Computed values

[DFT-HSE06] MnAg3Se4 [I-42m], Re_Mn, 1 in every 4 substituted: net spin moment of the cell = 8.009 μB, largest spin moment on one atom = 4.042 μB
[MS-PBEl] lithium titanium pyrophosphate [P2_1], V_O^0 (site 6 of 7), 44-atom supercell: net spin moment of the cell = 4 μB, largest spin moment on one atom = 0.917 μB
[DFT-PBEsol] zinc-blende HgSe [F-43m], Cr substituting for Hg, 1 in 16: net spin moment of the cell = 3.926 μB, largest spin moment on one atom = 3.234 μB
[AK13] CuAl2AsSe2 [I-4m2], Sb_Se, 1 in every 10 substituted: net spin moment of the cell = 1 μB, largest spin moment on one atom = 0.200 μB
[DFT-PBEsol] thoreaulite (Ta2SnO6), Cr_Ta, 1 in every 8 substituted: net spin moment of the cell = 1 μB
[TASK] NiC2N2S2 [C2/m], neutral N vacancy, 42-atom cell: net spin moment of the cell = 11 μB, largest spin moment on one atom = 1.491 μB
[BLYP] Zn2CrAl3O8 [R-3m], V_Al^0, 28-atom supercell: net spin moment of the cell = 3 μB, largest spin moment on one atom = 1.607 μB
[DFT-PBEsol] Mn2RuC6N6 [P-31m], N_C^0, 30-atom supercell: net spin moment of the cell = 1 μB, largest spin moment on one atom = 4.162 μB
[optB88-vdW] ZB indium monophosphide, Co_In, 1 in every 16 substituted (remark: doubtful): net spin moment of the cell = 2.086 μB
[DFT-r2SCAN] FePSe [P2_1/c], V_P^0, 48-atom supercell: net spin moment of the cell = 5 μB, largest spin moment on one atom = 2.181 μB
[DFT (LDA)] Al4PAs3 [I-42m], Al_P^0, 64-atom supercell (remark: doubtful: the moment doesn't fit the electron count, so bands are partly filled on this k-mesh): net spin moment of the cell = 1.775 μB, largest spin moment on one atom = 0.509 μB
[DFT-HSE06] Mn2Fe9Co [P-6m2], Ru_Fe (site 1 of 5), dopant: Ru, 3.7% (remark: not the ground state; doubtful: the cells may be in different spin or electronic states, so their differences needn't come from the stated change): net spin moment of the cell = 111.3 μB, largest spin moment on one atom = 4.047 μB
[MS1] CaTi2O4-type magnesium aluminium oxide, Na_Al, dopant: Na, 8.33%: net spin moment of the cell = 1.999 μB, largest spin moment on one atom = 0.528 μB
[DFT-PBEsol] La2W2O9 [P-1], Y substituting for W (6-fold site), 1 in 4: net spin moment of the cell = 3 μB, largest spin moment on one atom = 0.542 μB
[PBEsol+D3(BJ)] InAlAsSb [Pmn2_1], V_In^0, 32-atom supercell (remark: doubtful): net spin moment of the cell = 0.164 μB, largest spin moment on one atom = 0.049 μB
[DFT-PBEsol] NiNbGe2 [P4/nmm], neutral Ni interstitial, 32-atom cell (remark: doubtful): net spin moment of the cell = 2.429 μB
[r2SCAN+D3(BJ)-ATM] Cs3IrO4 [I4/mmm], Cl_O, 1 in every 16 substituted: net spin moment of the cell = 7 μB, largest spin moment on one atom = 0.789 μB
[DFT-PBEsol] lutetium vanadate [Cmcm], Ti_V, 1 in every 6 substituted: net spin moment of the cell = 0.948 μB, largest spin moment on one atom = 0.177 μB
[DFT-r2SCAN] B1 yttrium(III) nitride, Re_Y, 1 in every 16 substituted: net spin moment of the cell = 2 μB
[DFT-r2SCAN] Ba2RuInO6 [Fm-3m], Hg_In, 1 in every 4 substituted (remark: not the ground state): net spin moment of the cell = 11 μB, largest spin moment on one atom = 1.768 μB
[DFT (LDA)] CdZnS2 [P3m1], V_Cd^0 (site 3 of 3), 36-atom supercell (remark: doubtful: the moment doesn't fit the electron count, so bands are partly filled on this k-mesh): net spin moment of the cell = 0.657 μB, largest spin moment on one atom = 0.089 μB
[DFT-PBEsol] In4GaP4As [I-4m2], V_In^0 (next to 4 P), 30-atom supercell (remark: doubtful): net spin moment of the cell = 0.381 μB, largest spin moment on one atom = 0.067 μB
[AM05] hafnium(IV) oxide [Pca2_1], H_O (4-fold site), dopant: H, 6.25%: net spin moment of the cell = 0.998 μB, largest spin moment on one atom = 0.180 μB
[DFT-HSE06] SrInClBr2 [P21/m], neutral Cl vacancy, 30-atom cell: net spin moment of the cell = 1 μB
[DFT-PBEsol] ScIn2AlN4 [Amm2], V_In^0, 32-atom supercell: net spin moment of the cell = 3 μB, largest spin moment on one atom = 0.626 μB
[BEEF-vdW] Rb4PbBr6 [R-3c], V_Rb^0 (6-fold site), 44-atom supercell: net spin moment of the cell = 1.001 μB, largest spin moment on one atom = 0.069 μB
[rVV10] InSiTe3 [P-31m], Gd_In, 1 in every 6 substituted: net spin moment of the cell = 7 μB, largest spin moment on one atom = 6.953 μB
[optB86b-vdW] Mg2HgSe3 [Cc], Tl_Hg, 1 in every 6 substituted (remark: doubtful): net spin moment of the cell = 0.498 μB, largest spin moment on one atom = 0.093 μB
[DFT-r2SCAN] Cd8SSe2Te5 [Pmm2], V_Cd^0 (next to 2 Se and 2 Te), 32-atom supercell (remark: doubtful: the moment doesn't fit the electron count, so bands are partly filled on this k-mesh): net spin moment of the cell = 1.556 μB, largest spin moment on one atom = 0.291 μB
[TASK] RbKLi2Se2 [P4mm], Bi_Se (site 2 of 2), 1 in every 8 substituted: net spin moment of the cell = 1 μB, largest spin moment on one atom = 0.371 μB
[r2SCAN+D3(BJ)] Ba6Sr2Pd [Fm-3m], N_i^0, 36-atom supercell (remark: doubtful: the moment doesn't fit the electron count, so bands are partly filled on this k-mesh): net spin moment of the cell = 2.25 μB, largest spin moment on one atom = 0.039 μB
[DFT-r2SCAN] Cd4Hg2Se5Te [P3m1], Ga substituting for Hg (site 2 of 2), 1 in 6 (remark: doubtful: the moment doesn't fit the electron count, so bands are partly filled on this k-mesh): net spin moment of the cell = 0.556 μB, largest spin moment on one atom = 0.047 μB